First-principles data

## amorphous InGaZnO4 with a low mass density of 5.24 g cm⁻³, Ga atom (with a share of the trapped electrons; neighbours O at 1.85, 1.86 and 1.97 Å; nearest metal Ga at 2.67 Å; 1.67 Å from the defect) at an O vacancy (charge 0; the missing O was bonded to 2 Ga and 1 Zn; nearest metals Ga at 1.6 Å, Ga at 1.7 Å, Zn at 2.6 Å, Ga at 3.3 Å and Zn at 3.5 Å)
DFT-r2SCAN results
remark: a learned potential made the glass
number of s electrons gained within the atom's sphere on introducing the defect: 0.06